First-principles data

formula  symmetry  method  formation energy [eV per atom]
V₄W₅Mo₂ intermetallic  #12  r2SCAN  -0.1
S₃SeSi₄  #2  r2SCAN+D4  -0.1
Al₃HNa₄O₁₃Si₃  #161  r2SCAN+rVV10  -2.8
thallium silver selenide TlAg₄Se₃  #123  r2SCAN  -0.2
Cd4Al6O12Te  I-43m  r2SCAN+rVV10  -2.6
calcium iron phosphide CaFe₂P₂  #139  r2SCAN+rVV10  -0.8
Ag₂GeHgS₃Se  #8  HSE06  -0.3
Ba₂InBi₃ intermetallic  #62  r2SCAN  -0.8
AgAlP₂Se₆  #5  HSE06+D3  -0.4
copper titanium nitride CuTi₆N₄  #166  r2SCAN  -1.5
Zr₂Cu₂Ga₃ intermetallic  #63  r2SCAN+rVV10  -0.5
BiS₅Se  #1  r2SCAN+rVV10  0.0